Computed values

| Formula | Symmetry | System | Functional | Remark | Result |
|---|---|---|---|---|---|
| gas-phase reaction AuMe3(NMe3) → AuMe3 + NMe3 | - | - | a collision-limit estimate on r²SCAN-D4//PBE0-D3(BJ) | not checked against measurements | log10 of an upper bound on the high-pressure rate constant in s⁻¹ (200 °C) 6.3; log10 of an upper bound on the high-pressure rate constant in s⁻¹ (300 °C) 8.5; log10 of an upper bound on the high-pressure rate constant in s⁻¹ (400 °C) 9.9 |
| Si₃₂C₁₆O₄₈H₃₂ model of organosilicate glass (SiCOH) in which one bridge in four is CH₂ | - | one CO2 molecule, at one cell's bottleneck, in a ring of 8 Si and 8 O atoms, centred 2.13 Å from the nearest atom of the undisturbed glass, closest contact O to H 2.10 Å, at the transition state | r²SCAN+rVV10 | the glass is a bond-switching model | harmonic wavenumber of the guest with the glass held still (7th highest mode) 90 cm-1; harmonic wavenumber of the guest with the glass held still (8th highest mode) 80 cm-1 |
| bulk solid Fe(CO)₅ | - | molecular solid, space group: C2/c, formula units per primitive cell: 2 | rev-vdW-DF2 | this method missed its lab check on differences between like compounds; this functional's sublimation energies depend on the pseudopotentials | static sublimation energy (no vibrations) 55.1 kJ/mol; sublimation enthalpy at 298 K 50.3 kJ/mol; energy to separate the crystal into unrelaxed molecules 55.3 kJ/mol; energy change of a free molecule on relaxing from its shape in the crystal -0.2 kJ/mol |
| P21/c monoclinic phase of HfO₂ with Mg dopants at 6.25% of cation sites and charge-neutralizing O vacancies at 3.12% of sites | - | zero stress, one Hf₃₀Mg₂O₆₂ special quasirandom structure (SQS) | r2SCAN | not checked against measurements | shortest edge of the pseudocubic cell 5.120 Å; middle edge of the pseudocubic cell 5.153 Å; longest edge of the pseudocubic cell 5.291 Å |
| the gas-phase dissociation tBu⁻ → CMe2 + CH3⁻ | - | parent molecule: tert-butyl radical | ωB97M-V//ωB97X-D3(BJ) | not checked against measurements; a ground state's spin is unsure; the ion is at best metastable | dissociation energy at 0 K 3.75 eV |
| gas-phase reaction SnEtCl3 → SnEtCl2 + Cl | - | - | PBE0-D3(BJ) | - | bond dissociation enthalpy at 298 K 360.0 kJ/mol; reaction entropy at 298 K and 1 bar 136 J/(mol K) |
| gas-phase dissociation SiHMe(OEt)2 → SiMe(OEt)2 + H | - | - | PBE0-D3(BJ)//ωB97X-D3(BJ) | not checked against measurements | bond dissociation energy at 0 K 3.84 eV |
| single Ir atom adsorbed at a close-packed step of Ta(110) | - | - | transition-state theory on RPBE with PBEsol's prefactor | the same calculation in r2SCAN+rVV10 missed its lab check on barriers; the prefactor is assumed, and may be tenfold off | rate per path of descending the step by exchange (25 °C) 0.0022 s⁻¹; rate per path of descending the step by exchange (100 °C) 2.0 s⁻¹; rate per path of descending the step by exchange (250 °C) 4900 s⁻¹; rate per path of descending the step by exchange (400 °C) 360000 s⁻¹ |
| gas-phase conversion of TaF₅ to TaF₄I via protonolysis by HI with release of HF | - | - | CCSD(T)//ωB97X-D3(BJ) | the same calculation in ωB97M-V missed its lab check on activation energies; the saddle lies below the separated products; its basis overbinds saddles with such heavy atoms, so the barrier is probably too low | activation enthalpy at 298 K (from separated reactants, singlet path) 34.1 kJ/mol |
| dissociative electron capture by gaseous WOBr to give WBr⁻ and atomic oxygen | - | - | B2GP-PLYP-D3(BJ)//ωB97X-D3(BJ) | not checked against measurements; a ground state's spin is unsure | thermochemical threshold energy at 0 K 6.16 eV |
| indium and niobium co-doped ZrO₂, monoclinic P21/c polymorph, 6.25% and 6.25% of cation sites respectively | - | zero stress, one Zr₂₈In₂Nb₂O₆₄ special quasirandom structure (SQS) | r2SCAN | not checked against measurements | mean optical permittivity 4.92 |
| 4H-SiC | P6₃mc | B substitutional on Si (BSi), energetically preferred configuration in each charge state | DD-r²SCAN | not checked against measurements | relaxation volume (charge 0) -3.9 Å³; slope of the formation energy with tensile biaxial strain in the (001) plane (charge 0) 92 meV/%; slope of the formation energy with tensile strain under uniaxial stress along [100] (charge 0, minimum over orientations) 24 meV/%; slope of the formation energy with tensile strain under uniaxial stress along [100] (charge 0, maximum over orientations) 62 meV/% |
| amorphous oxide of In and Ga in the atomic ratio 2:1 | - | O atom (bonded to 2 In and 1 Ga; 3.71 Å from the defect) at an O vacancy holding one H (charge +1; as H on metal; the missing O was bonded to 3 In and 1 Ga; nearest metals In at 2.1 Å, Ga at 2.1 Å, In at 2.4 Å, In at 2.6 Å and In at 3.3 Å) | LAK on r²SCAN geometries | such values missed their lab check; a learned potential made the glass | quadrupole coupling C_Q of ¹⁷O 4.73 MHz |
| HfZrO4 | P-1 | As on Hf's site, an ordered alloy | G₀W₀@r²SCAN + r²SCAN relaxation energies | the host's gap may be too narrow; not converged with the cell's size; not checked against measurements | transition level above valence band (+1/-1) 2.37 eV |
| Si₀.₇₅Ge₀.₂₅(001) 2×1 surface under H coverage | - | reaction H* + H* → H2(g) (recombinative desorption) at the two atoms of one dimer (Si-H and Si-H), in-plane supercell area 2.41 nm² | rev-vdW-DF2//r²SCAN+rVV10 | not checked against measurements; one random arrangement of the alloy | reaction energy (to the separated products) 1.91 eV; reaction energy (to the adsorbed products, before desorption) 1.86 eV; desorption energy of the gaseous product 0.05 eV |
| α-Al2O3 | R-3c | F on O's site next to interstitial H, charge -1, spin 1/2, about C1 symmetry, nucleus: O with 4 Al at 1.84 to 2.13 Å, 2.13 Å from the atom with the most spin | r²SCAN on HSE06 geometries | this charge is never the stable one | quadrupole coupling eQVzz/h of ¹⁷O 2.43 MHz; net spin on the atom (in its Voronoi cell) 0.055 electrons |